Within r²SCAN ΔSCF, an In atom (with a share of the trapped electrons; neighbours O at 2.17, 2.19, 2.19 and 2.36 Å; nearest metal In at 2.88 Å; 2.01 Å from the defect) at an O vacancy holding one H (charge -1; as H on metal; the missing O was bonded to 3 In; nearest metals In at 1.9 Å, In at 2.0 Å, In at 2.4 Å, In at 3.0 Å and Ga at 3.5 Å) in amorphous oxide with a metal composition of In:Ga:Zn = 3:2:1 (remark: not checked against measurements; a learned potential made the glass; metals trap two of the electrons, and in HSE06 such forms are almost never as stable as charge +1; without the cell's charged background, about 0.2 eV higher per unit of positive charge) is found to have an In 3d chemical shift in binding energy, referenced to the average of all In sites in the defect-free film of -0.20 eV.
Within r²SCAN ΔSCF, an In atom (neighbours O at 2.11, 2.13, 2.21, 2.25, 2.28 and 2.28 Å; nearest metal In at 3.26 Å; 2.57 Å from the defect) at interstitial H (charge +1; as a hydroxyl; nearest metals Zn at 2.5 Å, In at 2.6 Å, In at 2.6 Å, Zn at 2.7 Å and In at 2.8 Å) in amorphous indium zinc oxide with an atomic In:Zn ratio of 2:1 (remark: not checked against measurements; a learned potential made the glass; without the cell's charged background, about 0.2 eV higher per unit of positive charge) is found to have an In 3d chemical shift in binding energy, referenced to the average of all In sites in the defect-free film of -0.02 eV.
Within r²SCAN ΔSCF, an In atom (neighbours O at 2.10, 2.11, 2.12, 2.17 and 2.27 Å; nearest metal Ga at 2.85 Å; 2.8 Å from the defect) at interstitial H (charge +1; as a hydroxyl; nearest metals Zn at 2.4 Å, In at 2.6 Å, In at 2.7 Å, In at 2.8 Å and In at 3.4 Å) in amorphous oxide with a metal composition of In:Ga:Zn = 3:1:1 (remark: not checked against measurements; a learned potential made the glass; without the cell's charged background, about 0.2 eV higher per unit of positive charge) is found to have an In 3d chemical shift in binding energy, referenced to the average of all In sites in the defect-free film of 0.28 eV.
Within HSE06 ΔSCF on r²SCAN geometries, an In atom (neighbours O at 2.08, 2.13, 2.15, 2.18 and 2.21 Å; H at 1.89 Å; nearest metal Zn at 3.13 Å; 1.89 Å from the defect) at an O vacancy with one H 4.1 Å away (charge +1; as H on metal; the missing O was bonded to 4 In; the metals nearest to the vacant site are In at 2.2 Å, In at 2.3 Å, In at 2.5 Å, In at 2.7 Å and Zn at 2.9 Å) in amorphous In-Zn oxide (In:Zn = 5:1) (remark: not checked against measurements; a learned potential made the glass; without the cell's charged background, about 0.2 eV higher per unit of positive charge) is found to have an In 3d chemical shift in binding energy, referenced to the average of all In sites in the defect-free film of -0.25 eV.
Within LAK ΔSCF on r²SCAN geometries, an In atom (with a share of the trapped electrons; neighbours O at 2.06, 2.14, 2.15, 2.24 and 2.28 Å; nearest metal In at 3.04 Å; 2.02 Å from the defect) at an O vacancy (charge 0; the missing O was bonded to 4 In; nearest metals In at 1.9 Å, In at 2.0 Å, In at 2.4 Å, In at 2.5 Å and In at 3.6 Å) in In2O3 in the amorphous state (remark: not checked against measurements; a learned potential made the glass; it may ionize in a larger cell) is found to have an In 3d chemical shift in binding energy, referenced to the average of all In sites in the defect-free film of -0.49 eV.
An In atom (with a share of the trapped electrons; neighbours O at 2.24, 2.25, 2.27 and 2.28 Å; nearest metal In at 2.95 Å; 5.06 Å from the defect) at interstitial H (charge -1; as a hydroxyl; nearest metals Ga at 2.4 Å, Ga at 2.7 Å, In at 2.7 Å, Ga at 2.8 Å and In at 3.2 Å) in amorphous In-Ga oxide (In:Ga = 1:5) was studied in HSE06 ΔSCF on r²SCAN geometries (remark: not checked against measurements; a learned potential made the glass; it may ionize in a larger cell; metals trap two of the electrons, and in HSE06 such forms are almost never as stable as charge +1; without the cell's charged background, about 0.2 eV higher per unit of positive charge), where its In 3d chemical shift in binding energy, referenced to the average of all In sites in the defect-free film equals -0.99 eV.
Within LAK ΔSCF on r²SCAN geometries, an In atom (with a share of the trapped electrons; neighbours O at 2.31, 2.39, 2.41 and 2.45 Å; nearest metal Ga at 3.32 Å; 2.78 Å from the defect) at interstitial H (charge -1; as a hydroxyl; nearest metals Zn at 2.4 Å, Ga at 2.6 Å, In at 2.7 Å, In at 2.8 Å and Ga at 3.0 Å) in amorphous oxide with a metal composition of In:Ga:Zn = 2:3:1 (remark: not checked against measurements; a learned potential made the glass; it may ionize in a larger cell; metals trap two of the electrons, and in HSE06 such forms are almost never as stable as charge +1; without the cell's charged background, about 0.2 eV higher per unit of positive charge) is found to have an In 3d chemical shift in binding energy, referenced to the average of all In sites in the defect-free film of -0.94 eV.
The metal atom (of those within 4 Å) whose 1s level changes most at interstitial H (charge +1) in amorphous InGaZnO4 generated with a cooling rate of 3 K/ps was studied in r²SCAN ΔSCF (remark: not checked against measurements; a learned potential made the glass; without the cell's charged background, about 0.2 eV higher per unit of positive charge; some sites include a lasting rearrangement of the glass), where its site-averaged In 3d CLS in 5-fold oxygen coordination (9 sites, site BE minus mean In BE in the defect-free film) equals 0.30 eV and its site-averaged In 3d CLS in 6-fold oxygen coordination (9 sites, site BE minus mean In BE in the defect-free film) equals 0.10 eV.
Within LAK ΔSCF on r²SCAN geometries, an In atom (with a share of the trapped electrons; neighbours O at 2.08, 2.22, 2.26, 2.45 and 2.46 Å; nearest metal Zn at 2.58 Å; 4.91 Å from the defect) at interstitial H (charge -1; as a hydroxyl; nearest metals Zn at 2.4 Å, Ga at 2.4 Å, Zn at 2.4 Å, Zn at 2.7 Å and Ga at 3.1 Å) in amorphous oxide with a metal composition of In:Ga:Zn = 2:1:3 (remark: not checked against measurements; a learned potential made the glass; it may ionize in a larger cell; metals trap two of the electrons, and in HSE06 such forms are almost never as stable as charge +1; without the cell's charged background, about 0.2 eV higher per unit of positive charge) is found to have an In 3d chemical shift in binding energy, referenced to the average of all In sites in the defect-free film of -1.07 eV.
An In atom (with a share of the trapped electrons; neighbours O at 2.14, 2.17, 2.19 and 2.32 Å; nearest metal Ga at 2.75 Å; 1.62 Å from the defect) at an O vacancy (charge 0; the missing O was bonded to 2 In and 1 Ga; nearest metals Ga at 1.5 Å, In at 1.6 Å, In at 2.3 Å, In at 3.2 Å and In at 3.5 Å) in amorphous In-Ga-Zn oxide (In:Ga:Zn = 10:1:1) was studied in r²SCAN ΔSCF (remark: not checked against measurements; a learned potential made the glass), where its In 3d chemical shift in binding energy, referenced to the average of all In sites in the defect-free film equals 0.08 eV.
Within PBEsol ΔSCF on HSE06 geometries, an In atom (bonded to 5 O at 2.08 to 2.31 Å and 1 S at 2.69 Å; bonded to the added S; 1.1 Å into the amorphous HfO2 from the interface) at an O vacancy with added S (charge +2; 2.6 Å into the amorphous HfO2 from the interface) in a stack of bilayer of a-HfO2 on top of a-In2O3 (remark: atoms' shifts narrowly missed their lab check; one small model of the interface; includes a wider rearrangement of the stack) is found to have a XPS binding-energy shift of In 3d from the same atom's defect-free value of 0.15 eV, an initial-state contribution to the In 3d core-level shift relative to the same atom without the defect of 0.28 eV and a final-state component of the In 3d CLS vs. the same atom in the defect-free cell of -0.13 eV.
Within r²SCAN ΔSCF, an In atom (neighbours O at 2.06, 2.08, 2.11, 2.12 and 2.23 Å; nearest metal Zn at 3.19 Å) in amorphous oxide with a metal composition of In:Ga:Zn = 1:3:6 (quenched structure 5, no defects) (remark: not checked against measurements; a learned potential made the glass) is found to have an In 3d chemical shift in binding energy, referenced to the average of all In sites in the defect-free film of -0.01 eV.
Within HSE06 ΔSCF on r²SCAN geometries, an In atom (with a share of the trapped electrons; neighbours O at 2.16, 2.18, 2.30 and 2.50 Å; nearest metal Ga at 2.78 Å; 3.07 Å from the defect) at an O vacancy holding one H (charge -1; as H on metal; the missing O was bonded to 3 In; nearest metals In at 2.0 Å, In at 2.1 Å, In at 2.3 Å, In at 3.1 Å and In at 3.3 Å) in amorphous oxide with a metal composition of In:Ga:Zn = 4:1:1 (remark: not checked against measurements; a learned potential made the glass; metals trap two of the electrons, and in HSE06 such forms are almost never as stable as charge +1; includes a lasting rearrangement of the glass; without the cell's charged background, about 0.2 eV higher per unit of positive charge) is found to have an In 3d chemical shift in binding energy, referenced to the average of all In sites in the defect-free film of -0.05 eV.
An In atom (with a share of the trapped electrons; neighbours O at 2.18, 2.23, 2.25 and 2.60 Å; nearest metal In at 3.07 Å; 1.58 Å from the defect) at an O vacancy with one H 2.2 Å away (charge -1; as H on metal; the missing O was bonded to 2 In and 1 Zn; the metals nearest to the vacant site are In at 1.6 Å, In at 1.8 Å, Zn at 2.3 Å, In at 3.2 Å and In at 3.3 Å) in amorphous indium zinc oxide with an atomic In:Zn ratio of 1:1 was studied in HSE06 ΔSCF on r²SCAN geometries (remark: not checked against measurements; a learned potential made the glass; the structure isn't a minimum in HSE06; it may ionize in a larger cell; metals trap two of the electrons, and in HSE06 such forms are almost never as stable as charge +1; without the cell's charged background, about 0.2 eV higher per unit of positive charge), where its In 3d chemical shift in binding energy, referenced to the average of all In sites in the defect-free film equals -0.29 eV.
Within LAK ΔSCF on r²SCAN geometries, an In atom (neighbours O at 2.06, 2.06, 2.19 and 2.22 Å; H at 1.85 and 2.37 Å; nearest metal In at 3.12 Å; 1.85 Å from the defect) at an O vacancy holding two H (charge 0; as two H on metals; the missing O was bonded to 1 In, 1 Ga and 1 Zn; nearest metals Ga at 1.7 Å, Zn at 2.1 Å, In at 2.2 Å, Zn at 3.4 Å and Ga at 3.5 Å) in amorphous In-Ga-Zn oxide (In:Ga:Zn = 2:1:2) (remark: not checked against measurements; a learned potential made the glass) is found to have an In 3d chemical shift in binding energy, referenced to the average of all In sites in the defect-free film of -0.09 eV.
Within HSE06 ΔSCF on r²SCAN geometries, an In atom (neighbours O at 2.05, 2.06, 2.08, 2.22 and 2.23 Å; nearest metal In at 3.29 Å; 2.56 Å from the defect) at interstitial H (charge +1; as a hydroxyl; nearest metals Ga at 2.4 Å, In at 2.6 Å, In at 2.6 Å, In at 2.7 Å and In at 2.9 Å) in amorphous indium gallium oxide with an atomic In:Ga ratio of 1:1 (remark: not checked against measurements; a learned potential made the glass; without the cell's charged background, about 0.2 eV higher per unit of positive charge) is found to have an In 3d chemical shift in binding energy, referenced to the average of all In sites in the defect-free film of 0.18 eV.
Within LAK ΔSCF on r²SCAN geometries, an In atom (with a share of the trapped electrons; neighbours O at 2.12, 2.14, 2.14, 2.15 and 2.40 Å; nearest metal Ga at 2.68 Å; 2.22 Å from the defect) at an O vacancy (charge 0; the missing O was bonded to 1 In and 2 Ga; nearest metals Ga at 1.2 Å, In at 2.2 Å, Ga at 2.6 Å, Ga at 2.8 Å and Ga at 3.5 Å) in amorphous indium gallium oxide with an atomic In:Ga ratio of 1:2 (remark: not checked against measurements; a learned potential made the glass) is found to have an In 3d chemical shift in binding energy, referenced to the average of all In sites in the defect-free film of -0.94 eV.